DFT results

In-Ga-Zn oxide (amorphous, 2:3:1 metal atomic ratio), In atom (bonded to 6 O; 3.05 Å from the defect) at interstitial H (charge -1; as H on metal; nearest metals Ga at 1.6 Å, Ga at 2.3 Å, Ga at 2.5 Å, Ga at 2.7 Å and Ga at 3.0 Å) / HSE06 on r²SCAN geometries (remark: such values missed their lab check, which had only other elements; a learned potential made the glass; usually not the lowest form at this charge; the sign means little, as η is near 1) / quadrupole coupling constant C_Q of ¹¹⁵In 252 MHz
N2 adsorbed on bare bixbyite In2O3(111), coverage 0.56 per nm², intact / rev-vdW-DF2//r²SCAN+rVV10 / adsorption energy E_ads (negative = exothermic) -0.17 eV